[DFT (r2SCAN)] HfNbTi2O8 [Cmm2], at 2.5 GPa: largest on-site spin moment = 0.394 Bohr magnetons
[DFT-LDA] In2MnSnTe4 [I-42m], under biaxial strain of -0.8% in the (001) plane: largest on-site spin moment = 3.949 Bohr magnetons
[DFT (PBEsol)] K3FeF6 [Fm-3m]: largest on-site spin moment = 4.130 Bohr magnetons
[DFT (PBE)] Mg2CrAg5C2 [P4/mbm]: largest on-site spin moment = 3.580 Bohr magnetons
[DFT (PBE)] Lu8CoIn3 [P63mc]: largest on-site spin moment = 0.000 Bohr magnetons
[DFT (PBE)] LaYCr2O6 [R3], P = 2.5 GPa: largest on-site spin moment = 2.513 Bohr magnetons
[hybrid DFT (HSE06)] Sr2ZrVO6 [P4/mmm]: largest on-site spin moment = 0.849 Bohr magnetons
[PBE+U] Rb2MnFe3F10 [P-1]: largest on-site spin moment = 4.670 Bohr magnetons
[DFT (PBE)] alpha-MnTe [P63/mmc]: largest on-site spin moment = 3.987 Bohr magnetons, mean Fermi speed = 2.887 10⁵ m/s; vs experiment: ordered moment 5 μB (NiAs type, for Mn)
[DFT (PBE)] Na2VAlO4 [C2/m], spins alternating (001) planes: largest on-site spin moment = 1.480 Bohr magnetons, ΔE with respect to the FM-initialized state = -4.75 meV per V atom
[DFT (PBE)] Ge3NiP3 [P21]: largest on-site spin moment = 0.000 Bohr magnetons
[DFT-LDA] FeAlO3 [R32]: largest on-site spin moment = 3.837 Bohr magnetons
[PBE+U] LaGd3O4Cl4 [Amm2]: largest on-site spin moment = 6.840 Bohr magnetons
[WC] CrVO4 [I41md], +2.25% shear strain between [100] and [001]: largest on-site spin moment = 2.053 Bohr magnetons; vs experiment: unstrained CrVO4 (CrVO4 type, Cmcm): ordered moment 2.1 μB (for Cr, neutron diffraction)
[SCAN] FeNiO2 [C2/m]: largest on-site spin moment = 3.493 Bohr magnetons
[HSEsol] CdI2-type FeBr2 [P-3m1]: largest on-site spin moment = 3.629 Bohr magnetons; vs experiment: ordered moment 4.4 μB (CdI2 type, for Fe, extrapolated to 0 K)